We ran DFT (PBEsol) on V2HfTa2C5 [Immm] and found that its formation energy is -0.65 eV/atom.
When Sb substituting for Bi in RbFe2Bi2 [I4/mmm] (25% Sb) is calculated with r2SCAN meta-GGA, the density of states within about 0.4 eV of the Fermi level is 0.450 states/eV per atom, the spin polarisation near the Fermi level is -24.94 %, the net spin moment of the cell is 10.13 μB and the largest spin moment on one atom is 2.649 μB.
We ran DFT (PBE) on the neutral W vacancy (VW) (site 3 of 3) in ordered W0.75Mo0.25O3 [P4, No. 75] (vs. pure elements, 32 atoms/cell) and found that its formation energy is 16.79 eV.
When the neutral Nb vacancy (VNb) in HfTaNbN3 [P21/m, No. 11] (vs. pure elements, 24 atoms/cell) is calculated with AM05 (remark: doubtful: it includes the strain energy of another functional's geometry), the formation energy is 0.96 eV.